Task: estimate the mBJ result for Sn₂CdS₃ (P3̄m1, #164).
Answer: directionally averaged hole effective mass (harmonic mean) 0.431 m0

Q: What does LDA+U give for TiSi₂O₆ (C2, #5)?
A: The directionally averaged hole effective mass (harmonic mean) is 2.703 m0.